First-principles data

| compound | symmetry | functional | result |
|---|---|---|---|
| hexagonal Ti<sub>4</sub>AuC<sub>2</sub>Sb | P-6m2 | r2SCAN | nearest neighbours (Ti–C) 2.14 Å; nearest neighbours (Ti–Au) 2.85 Å; nearest neighbours (Ti–Sb) 2.89 Å |
| cubic Ta<sub>6</sub>RhSb | Pm-3 | r2SCAN | nearest neighbours (Ta–Ta) 2.57 Å; nearest neighbours (Ta–Rh) 2.91 Å; nearest neighbours (Ta–Sb) 2.92 Å |
| Pt2Te3S | C2/m | r2SCAN+rVV10 | nearest neighbours (Pt–S) 2.43 Å; nearest neighbours (Pt–Te) 2.65 Å |
| hexagonal ScMo<sub>2</sub> | P6<sub>3</sub>/mmc | r2SCAN | nearest neighbours (Mo–Mo) 2.63 Å; nearest neighbours (Sc–Mo) 3.08 Å |